Benchmark for Mg3MnH7 (P63/mmc)

Density. Calculations give 2.35 g/cm³ with r²SCAN. Measurements give 2.3 g/cm³.